Simulation summary

Crystal; System; Method; Remark; E_a from an Arrhenius fit of the defect diffusivity over 100–400 °C, charge state +1 [eV]; log10 of the diffusion pre-exponential factor D_0 in cm²/s, charge state +1, 100 to 400 °C
interstitial H in amorphous InGaZnO4 of low density (4.75 g/cm³); 168-atom sample no. 7; DD-PBE0 + transition-state theory with r2SCAN prefactors; "a learned potential made the glass; the activation energy is too high, to judge by measurements"; 1.33; -1.9
H interstitial in an amorphous Ga-Zn mixed oxide (Ga:Zn = 1:5 by moles of metal); structure 2, 150 atoms per cell; HISS + transition-state theory with r2SCAN prefactors; "a learned potential made the glass; the activation energy is too high, to judge by measurements"; 1.69; -0.3